Computed values

When the aqueous conversion of [Ce(C2H6O7P2)(H2O)6]⁺ (capped square antiprismatic, doublet, ligand bound by 1 alcohol OH and 2 phosphoryl O, protonated at coordinated alcohol O and phosphoryl O ×2) to [Ce(C2H6O7P2)(H2O)6]⁺ (square antiprismatic, doublet, ligand bound by 2 phosphoryl O, protonated at alcohol O and phosphoryl O ×2) (ligand, in any protonation state: 1-hydroxyethane-1,1-diphosphonate) is calculated with PBE0-D3(BJ)/SMD//B3LYP-D4 with no outer waters (remark: not checked against measurements), the standard Gibbs free energy change at 25 °C is -5.2 kJ mol⁻¹. When the aqueous conversion of [Ge(C6H5O3)(OH)3(H2O)] (distorted octahedral, singlet, ligand bound by 1 carbonyl O and 1 phenolic O) to [Ge(C6H5O3)(OH)3] (trigonal bipyramidal, singlet, ligand bound by 1 carbonyl O and 1 phenolic O) (balanced by liquid water; ligand, in any protonation state: maltolate) is calculated with LC-ωPBE-D3(BJ)/SMD//B3LYP-D4 with no outer waters (remark: not checked against measurements), the standard Gibbs free energy change at 25 °C is -24.7 kJ mol⁻¹. When the aqueous conversion of [Y(HSO4)(H2O)8]²⁺ (tricapped trigonal prismatic, singlet, ligand bound by 1 sulfuryl O, protonated at sulfuryl O) to [Y(HSO4)(H2O)6]²⁺ (dodecahedral, singlet, ligand bound by 2 sulfuryl O, protonated at sulfuryl O) (balanced by liquid water; ligand, in any protonation state: sulfate) is calculated with ωB97M-V/SMD//B3LYP-D4 with no outer waters (remark: not checked against measurements), the standard Gibbs free energy change at 25 °C is -3.7 kJ mol⁻¹. When the aqueous conversion of [RuO2(C6H6O7)(H2O)] (trigonal bipyramidal, triplet, ligand bound by 1 alcohol O and 1 carboxyl O, protonated at carboxyl O ×2) to [RuO(C6H6O7)(OH)2] (square pyramidal, singlet, ligand bound by 1 alcohol O and 1 carboxyl O, protonated at carboxyl O ×2) (balanced by liquid water; ligand, in any protonation state: citrate) is calculated with PBE0-D3(BJ)/SMD//B3LYP-D4 with no outer waters (remark: not checked against measurements), the standard Gibbs free energy change at 25 °C is -14.4 kJ mol⁻¹. When the aqueous conversion of [Bi(C2O4)2(H2O)3]⁻ (distorted pentagonal bipyramidal, singlet, ligand bound by 4 carboxyl O) to [Bi(C2O4)2(H2O)]⁻ (square pyramidal, singlet, ligand bound by 4 carboxyl O) (balanced by liquid water; ligand, in any protonation state: oxalate) is calculated with PBE0-D3(BJ)/SMD//B3LYP-D4 with no outer waters (remark: not checked against measurements), the standard Gibbs free energy change at 25 °C is -13.6 kJ mol⁻¹. We ran ωB97M-V/SMD//B3LYP-D4 with no outer waters on the aqueous conversion of [In(C3H4N2)2(OH)(H2O)3]²⁺ (octahedral, singlet, ligand bound by 2 ring N, protonated at ring N ×2) to [In(C3H4N2)2(OH)(H2O)2]²⁺ (trigonal bipyramidal, singlet, ligand bound by 2 ring N, protonated at ring N ×2) (balanced by liquid water; ligand, in any protonation state: imidazole) (remark: not checked against measurements) and found that its standard Gibbs free energy change at 25 °C is 15.0 kJ mol⁻¹. We ran ωB97M-V/SMD//B3LYP-D4 with no outer waters on the aqueous conversion of [Ce(SO4)(H2O)7]²⁺ (tricapped trigonal prismatic, singlet, ligand bound by 2 sulfuryl O) to [Ce(SO4)(H2O)6]²⁺ (dodecahedral, singlet, ligand bound by 2 sulfuryl O) (balanced by liquid water; ligand, in any protonation state: sulfate) (remark: not checked against measurements) and found that its standard Gibbs free energy change at 25 °C is 8.6 kJ mol⁻¹. We ran ωB97M-V/SMD//B3LYP-D4 with 12 explicit outer waters and a learned potential's vibrations on the aqueous conversion of [Hg(SO4)2(H2O)4]²⁻ (octahedral, singlet, ligand bound by 2 sulfuryl O) to [Hg(SO4)2(H2O)3]²⁻ (square pyramidal, singlet, ligand bound by 2 sulfuryl O) (balanced by liquid water; ligand, in any protonation state: sulfate) (remark: not checked against measurements; unsure by about 10 kJ/mol) and found that its standard Gibbs free energy change at 25 °C is 3.0 kJ mol⁻¹. When the aqueous conversion of [Ga(C5H7NO4)(H2O)3]⁺ (octahedral, singlet, ligand bound by 1 amine N and 2 carboxyl O) to [Ga(C5H8NO4)(OH)(H2O)3]⁺ (octahedral, singlet, ligand bound by 1 amine N and 1 carboxyl O, protonated at carboxyl O) (balanced by liquid water; ligand, in any protonation state: L-glutamate) is calculated with LC-ωPBE-D3(BJ)/SMD//B3LYP-D4 with no outer waters (remark: not checked against measurements), the standard Gibbs free energy change at 25 °C is 8.3 kJ mol⁻¹. We ran PBE0-D3(BJ)/SMD//B3LYP-D4 with no outer waters on the aqueous conversion of [Au(C2H4NO2)(OH)(H2O)]⁺ (square planar, singlet, ligand bound by 1 amine N and 1 carboxyl O) to [Au(C2H5NO2)(OH)2(H2O)]⁺ (square planar, singlet, ligand bound by 1 amine N, protonated at carboxyl O) (balanced by liquid water; ligand, in any protonation state: glycinate) (remark: not checked against measurements) and found that its standard Gibbs free energy change at 25 °C is 24.9 kJ mol⁻¹. When the aqueous conversion of [Cu(C8H4O4)(H2O)2]⁻ (T-shaped, singlet, ligand bound by 1 carboxyl O) to [Cu(C8H4O4)(H2O)3]⁻ (tetrahedral, singlet, ligand bound by 1 carboxyl O) (balanced by liquid water; ligand, in any protonation state: phthalate) is calculated with PBE0-D3(BJ)/SMD//B3LYP-D4 with no outer waters (remark: not checked against measurements), the standard Gibbs free energy change at 25 °C is 4.6 kJ mol⁻¹. When the aqueous conversion of [Sc(NO3)(OH)(H2O)4]⁺ (pentagonal bipyramidal, singlet, ligand bound by 2 O) to [Sc(NO3)(OH)(H2O)5]⁺ (capped trigonal prismatic, singlet, ligand bound by 1 O) (balanced by liquid water; ligand, in any protonation state: nitrate) is calculated with ωB97M-V/SMD//B3LYP-D4 with 12 explicit outer waters and a learned potential's vibrations (remark: not checked against measurements; unsure by about 10 kJ/mol), the standard Gibbs free energy change at 25 °C is 13.0 kJ mol⁻¹. We ran LC-ωPBE-D3(BJ)/SMD//B3LYP-D4 with no outer waters on the aqueous conversion of [Ni(C3H4N2)3(H2O)3]²⁺ (octahedral, triplet, ligand bound by 3 ring N, protonated at ring N ×3) to [Ni(C3H4N2)3(H2O)]²⁺ (square planar, singlet, ligand bound by 3 ring N, protonated at ring N ×3) (balanced by liquid water; ligand, in any protonation state: imidazole) (remark: not checked against measurements) and found that its standard Gibbs free energy change at 25 °C is 32.6 kJ mol⁻¹. When the aqueous conversion of [Zr(C3H2O4)2(OH)(H2O)2]⁻ (pentagonal bipyramidal, singlet, ligand bound by 4 carboxyl O) to [Zr(C3H2O4)(C3H3O4)(OH)2]⁻ (octahedral, singlet, ligand bound by 4 carboxyl O, protonated at carboxyl O) (balanced by liquid water; ligand, in any protonation state: malonate) is calculated with ωB97M-V/SMD//B3LYP-D4 with no outer waters (remark: not checked against measurements), the standard Gibbs free energy change at 25 °C is 18.4 kJ mol⁻¹. When the aqueous conversion of [Pt(C2H7NO)2]²⁺ (square planar, singlet, ligand bound by 2 alcohol OH and 2 amine N, protonated at coordinated alcohol O ×2) to [Pt(C2H7NO)2(H2O)]²⁺ (square planar, singlet, ligand bound by 1 alcohol OH and 2 amine N, protonated at alcohol O and coordinated alcohol O) (balanced by liquid water; ligand, in any protonation state: ethanolamine) is calculated with ωB97M-V/SMD//B3LYP-D4 with no outer waters (remark: not checked against measurements), the standard Gibbs free energy change at 25 °C is 8.6 kJ mol⁻¹. We ran PBE0-D3(BJ)/SMD//B3LYP-D4 with no outer waters on the aqueous conversion of [TiF(OH)3(H2O)2]⁻ (distorted octahedral, doublet) to [TiF(OH)3]⁻ (tetrahedral, doublet) (balanced by liquid water) (remark: not checked against measurements) and found that its standard Gibbs free energy change at 25 °C is -7.4 kJ mol⁻¹. We ran ωB97M-V/SMD//B3LYP-D4 with no outer waters on the aqueous conversion of [Zr(H3SiO4)2(OH)3(H2O)]⁻ (distorted octahedral, singlet, ligand bound by 2 O, protonated at O ×6) to [Zr(H3SiO4)2(OH)3(H2O)]⁻ (octahedral, singlet, ligand bound by 2 O, protonated at O ×6) (ligand, in any protonation state: silicate) (remark: not checked against measurements) and found that its standard Gibbs free energy change at 25 °C is -7.5 kJ mol⁻¹. When the aqueous conversion of [Zr(C4H5NO4)(OH)2(H2O)2] (pentagonal bipyramidal, singlet, ligand bound by 1 amine N and 2 carboxyl O) to [Zr(C4H5NO4)(OH)2(H2O)3] (dodecahedral, singlet, ligand bound by 1 amine N and 2 carboxyl O) (balanced by liquid water; ligand, in any protonation state: iminodiacetate) is calculated with PBE0-D3(BJ)/SMD//B3LYP-D4 with no outer waters (remark: not checked against measurements), the standard Gibbs free energy change at 25 °C is 26.3 kJ mol⁻¹. We ran LC-ωPBE-D3(BJ)/SMD//B3LYP-D4 with no outer waters on the aqueous conversion of [In(C5H8NO2)(H2O)4]²⁺ (octahedral, singlet, ligand bound by 1 amine N and 1 carboxyl O) to [In(C5H9NO2)(OH)(H2O)5]²⁺ (pentagonal bipyramidal, singlet, ligand bound by 1 carboxyl O, protonated at amine N) (balanced by liquid water; ligand, in any protonation state: L-prolinate) (remark: not checked against measurements) and found that its standard Gibbs free energy change at 25 °C is 34.9 kJ mol⁻¹. We ran PBE0-D3(BJ)/SMD//B3LYP-D4 with no outer waters on the aqueous conversion of [In(C3H4N2)2(OH)(H2O)3]²⁺ (octahedral, singlet, ligand bound by 2 ring N, protonated at ring N ×2) to [In(C3H4N2)2(OH)(H2O)4]²⁺ (pentagonal bipyramidal, singlet, ligand bound by 2 ring N, protonated at ring N ×2) (balanced by liquid water; ligand, in any protonation state: pyrazole) (remark: not checked against measurements) and found that its standard Gibbs free energy change at 25 °C is 24.1 kJ mol⁻¹. When the aqueous conversion of [Ga(C6H19N4)(OH)(H2O)2]³⁺ (octahedral, singlet, ligand bound by 3 amine N, protonated at amine N) to [Ga(C6H19N4)(OH)(H2O)]³⁺ (trigonal bipyramidal, singlet, ligand bound by 3 amine N, protonated at amine N) (balanced by liquid water; ligand, in any protonation state: triethylenetetramine) is calculated with ωB97M-V/SMD//B3LYP-D4 with no outer waters (remark: not checked against measurements), the standard Gibbs free energy change at 25 °C is 13.2 kJ mol⁻¹. When the aqueous conversion of [Ce(C6H4O2)2(OH)(H2O)]²⁻ (roughly trigonal prismatic, doublet, ligand bound by 4 phenolic O) to [Ce(C6H4O2)2(OH)(H2O)2]²⁻ (octahedral, doublet, ligand bound by 3 phenolic O) (balanced by liquid water; ligand, in any protonation state: catecholate) is calculated with r2SCAN-D4/SMD//B3LYP-D4 with no outer waters (remark: not checked against measurements; Ce's f orbital was held fixed, which can move it by several kJ/mol), the standard Gibbs free energy change at 25 °C is 11.7 kJ mol⁻¹. We ran r2SCAN-D4/SMD//B3LYP-D4 with no outer waters on the aqueous conversion of [TiO(C2H3O2)2(OH)2]²⁻ (distorted octahedral, singlet, ligand bound by 3 carboxyl O) to [TiO(C2H3O2)2(OH)2(H2O)]²⁻ (octahedral, singlet, ligand bound by 2 carboxyl O) (balanced by liquid water; ligand, in any protonation state: acetate) (remark: not checked against measurements) and found that its standard Gibbs free energy change at 25 °C is 1.4 kJ mol⁻¹. When the aqueous conversion of [Mn(C3H2O4)(H2O)4]⁺ (octahedral, quintet, ligand bound by 2 carboxyl O) to [Mn(C3H3O4)(OH)(H2O)4]⁺ (octahedral, quintet, ligand bound by 1 carboxyl O, protonated at carboxyl O) (balanced by liquid water; ligand, in any protonation state: malonate) is calculated with r2SCAN-D4/SMD//B3LYP-D4 with no outer waters (remark: not checked against measurements), the standard Gibbs free energy change at 25 °C is 25.2 kJ mol⁻¹.